Calculated properties

r2SCAN+U run on orthorhombic Mn₁₁SiO₂₄ [Cmmm] finished: cell volume per atom = 9.1 A^3/atom
HSE06 hybrid DFT run on trigonal strontium diiodide [P3̄m1] finished: computed direct band gap = 4.95 eV